DFT results

rVV10 predicts that a (001) slab of C2MoU (Pnma) (5.5 Å film) has a workfunction of 4.93 eV.

PBEsol predicts that a (100) thin film of FeNi4 (about 7 Å thick ({211} on the underlying cubic axes), with Co for the outermost Ni) has a workfunction of 4.72 eV.

r2SCAN+rVV10 predicts that a (10-10) slab of Pd2Y3Zn (P-3m1) (12.8 Å film) has a workfunction of 3.33 eV.

BEEF-vdW predicts that the (110) surface of TiNb2V (F-43m) (9.0 Å film) (remark: doubtful) has a workfunction of 4.52 eV.